| compound | space group | system | functional | remark | result |
|---|---|---|---|---|---|
| orthorhombic C$_{4}$N$_{6}$ | Cmce | - | r2SCAN+rVV10 | the crystal is unstable | energy given off on taking up O2 5.86 eV per molecule |
| La6Al2As7 | R-3 | species: O2 | r²SCAN | - | energy given off on taking up O2 11.03 eV per molecule; mass that the first step takes up as O2 1.7 % |